DFT-r2SCAN predicts that MgCuGa (P-62m) has an elastic constant (C11) of 166 GPa, an elastic constant (C12) of 46.4 GPa, an elastic constant (C13) of 60.1 GPa, an elastic constant (C33) of 95.1 GPa and an elastic constant (C44) of 40.2 GPa.
r2SCAN+rVV10 predicts that MgWO3(TeO3) (R3) has an elastic constant (C15) of -6.8 GPa.
r2SCAN+rVV10 gives Zr3Se2 (I4/mmm) an elastic constant (C11) of 190 GPa, an elastic constant (C12) of 106 GPa, an elastic constant (C13) of 36.8 GPa, an elastic constant (C33) of 57.6 GPa, an elastic constant (C44) of 44.1 GPa and an elastic constant (C66) of 121 GPa.
DFT-r2SCAN predicts that Cu2Si (Cmmm) has an elastic constant (C11) of 234 GPa, an elastic constant (C12) of 117 GPa, an elastic constant (C13) of 119 GPa, an elastic constant (C22) of 237 GPa, an elastic constant (C23) of 109 GPa and an elastic constant (C33) of 233 GPa.
DFT-r2SCAN gives CuSeO4·H2O (P-1) an elastic constant (C45) of 4.5 GPa, an elastic constant (C46) of -6.5 GPa and an elastic constant (C56) of -7.3 GPa.
r2SCAN+U gives LuFe2O4 (C2/m) an elastic constant (C46) of -5.6 GPa.
DFT-r2SCAN predicts that Pt8SiB2 (C2/m) has an elastic constant (C44) of 42.4 GPa, an elastic constant (C55) of 80.9 GPa, an elastic constant (C66) of 134 GPa, an elastic constant (C15) of 18.1 GPa, an elastic constant (C25) of -3.6 GPa and an elastic constant (C35) of 50.0 GPa.
DFT-r2SCAN predicts that Ba2Si (Pnma) has an elastic constant (C44) of 10.3 GPa, an elastic constant (C55) of 14.1 GPa and an elastic constant (C66) of 18.4 GPa.
DFT-r2SCAN gives Ag2AlAsS4 (P1) an elastic constant (C11) of 28.7 GPa, an elastic constant (C12) of 21.9 GPa, an elastic constant (C13) of 24.8 GPa, an elastic constant (C22) of 38.7 GPa, an elastic constant (C23) of 29.8 GPa and an elastic constant (C33) of 57.9 GPa.
DFT-r2SCAN predicts that KMo2SbO8 (P-1) has an elastic constant (C44) of 16.3 GPa, an elastic constant (C55) of 34.4 GPa, an elastic constant (C66) of 18.8 GPa, an elastic constant (C14) of -0.4 GPa, an elastic constant (C15) of -1.6 GPa and an elastic constant (C16) of 0.7 GPa.
DFT-r2SCAN gives Sc4AsP2S (P2/m) an elastic constant (C11) of 191 GPa, an elastic constant (C12) of 49.9 GPa, an elastic constant (C13) of 60.7 GPa, an elastic constant (C22) of 190 GPa, an elastic constant (C23) of 61.7 GPa and an elastic constant (C33) of 178 GPa.
DFT-r2SCAN predicts that Ca2Pt2GaGe3 (Cm) has an elastic constant (C44) of 67.8 GPa, an elastic constant (C55) of 31.1 GPa, an elastic constant (C66) of 37.5 GPa, an elastic constant (C15) of 0.9 GPa, an elastic constant (C25) of 1.2 GPa and an elastic constant (C35) of 1.8 GPa.